Task: estimate the PET-OMat-S (machine-learned potential) result for CuPdSn8 in C222.
Answer: transverse speed of sound in a polycrystal 1.445 km/s and elastic Debye temperature 165.4 K

Q: What does LDA give for Mn3Fe in Pm-3m (remark: doubtful)?
A: The energy of mixing from Fe and Mn in the Fm-3m structure is -24.65 meV/atom.

Task: estimate the LDA result for neutral antisite Cd on the Te sublattice in ordered CdSe0.5Te0.5 in P-4m2 (32-atom cell, from the pure elements) (remark: doubtful: it includes the strain energy of another functional's geometry).
Answer: formation energy 2.43 eV

Task: estimate the PBEsol result for Cd4ZnS3Se2 in Imm2.
Answer: lowest optical phonon at the zone centre (negative if imaginary) 36.64 cm⁻¹

Task: estimate the PBEsol result for the (1 1 0) surface plane of ordered NiGe0.5Si0.5 in Pmm2 (6.8 Å film).
Answer: mean distance to the nearest neighbour 2.332 Å, distance between the film's outermost nuclei 4.737 Å and shortest distance between two atoms 2.280 Å

Task: estimate the PBEsol result for the (1 1 0) surface plane of face-centered cubic Ru (9.4 Å film) (remark: doubtful: it includes the strain energy of another functional's geometry).
Answer: surface energy 3.26 J/m²

Task: estimate the r²SCAN+rVV10+SOC result for In substituting for Pd in PdNiSi2 in P21/m (1 in 8) (remark: doubtful: it includes the strain energy of another functional's geometry).
Answer: substitution energy 2.93 eV

Q: What does LDA give for a neutral vacancy on the Se sublattice in TiSSe in P3m1 (27-atom cell)?
A: The density of states within about 0.4 eV of the Fermi level is 0.389 states/eV per atom.

Q: What does PBEsol give for the (1 1 0) surface plane of Li2ScAg2 in C2/m (10.4 Å film)?
A: The work function is 2.77 eV.

Task: estimate the PBEsol result for substitutional S on the Cl site (site 1 of 3) in K6Cl5Br in C2/m (20% S).
Answer: lattice constant a 23.52 Å, lattice constant b 4.358 Å, mean distance from the doped site to its 6 nearest neighbours 3.206 Å and change in volume per atom 1.101 %

Q: What does PBE give for the (010) surface of orthorhombic Sr2Si in Pnma (5.2 Å film)?
A: The theoretical band gap is 0.00 eV.

Experiment gives bulk AlN (zincblende, F-43m) a band gap of 5.34 eV.
Q: What does PBEsol give for the (1 1 0) surface plane of AlN in F-43m (12.4 Å film)?
A: The theoretical band gap is 2.71 eV.

Q: What does RPBE give for the (1 0 0) surface plane of orthorhombic PtSi (8.5 Å film)?
A: The density of states within about 0.2 eV of the Fermi level is 0.333 states/eV per atom.

Q: What does r²SCAN+rVV10 give for the (110) surface of TiNbSi4 in F222 (8.4 Å film)?
A: The density of states within about 0.2 eV of the Fermi level is 0.410 states/eV per atom.

Task: estimate the PBE result for the (10-10) surface plane of GaAl5N6 in P31m (14.1 Å film).
Answer: surface energy 2.20 J/m²

Task: estimate the MACE-MPA-0 (machine-learned potential) result for the (1 0 0) surface plane of ScBS3 in I-4m2 (3.4 Å film).
Answer: surface energy 0.39 J/m²

Task: estimate the r2SCAN result for the (0 1 0) surface plane of ordered Ta0.5Nb0.5As0.5P0.5 in Pc (9.6 Å film) (remark: doubtful: the gap is so narrow that the bands may be crossed or inverted).
Answer: theoretical smallest direct gap 0.149 eV

Task: estimate the rev-vdW-DF2 result for a two-dimensional crystal of GeBi2Te4 in R-3m (2 layers).
Answer: electron affinity 4.39 eV

Task: estimate the PBEsol result for a neutral vacancy on the vanadium sublattice in V2H in I41/amd (24-atom cell, H-rich).
Answer: formation energy 2.50 eV

Task: estimate the AM05 result for TiVO4 in I-4m2.
Answer: magnetic moment 0.16 μB per atom

Q: What does PBEsol give for the (0 1 0) surface plane of Al3P2As in Imm2 (17.6 Å film)?
A: The surface energy is 0.98 J/m².

Task: estimate the PBEsol result for ordered Ga0.5Al0.5As0.25Sb0.75 in Pm.
Answer: mean distance from Ga to its 4 nearest neighbours 2.607 Å

Task: estimate the r²SCAN+D3(BJ) result for a two-dimensional crystal of Janus SnSSe in P3m1 (2 layers) (remark: doubtful).
Answer: ionization energy 6.17 eV

Task: estimate the PBEsol result for ordered MgSn0.5Ge0.5O3 in R3.
Answer: bulk modulus 181 GPa